| crystal | space group | case | method | remark | result |
|---|---|---|---|---|---|
| CsCl-type IrAl | - | uniaxial strain ∥ [110]: +3%, transverse dimensions constant | LDA | doubtful | N(E) within ~0.2 eV of EF 0.380 states/eV per atom; mean Fermi velocity ⟨vF⟩ 3.733 10⁵ m/s |
| Ni₂AuCuSn₄ | P3̄m1 | - | SCAN+rVV10 | - | N(E) within ~0.2 eV of EF 0.398 states/eV per atom |
| CrMnAs2 | Pmn21 | - | PBEsol | - | N(E) within ~0.2 eV of EF 0.511 states/eV per atom; spin polarization P close to the Fermi level -28.91 %; modulus of rigidity (Hill average) 97.01 GPa; E_Hill 240.7 GPa; largest local magnetic moment (spin contribution) 2.092 μB; isotropic Poisson ratio (VRH) 0.241 |
| Mn2Co4SiGe | P4/mmm | -1% biaxial strain in the (001) plane | PBEsol | - | N(E) within ~0.2 eV of EF 0.309 states/eV per atom; spin polarization P close to the Fermi level 94.21 %; largest local magnetic moment (spin contribution) 3.041 μB; E(ε) − E(0) 1.918 meV atom⁻¹; avg. in-plane stress (+ = tension) -2.945 GPa |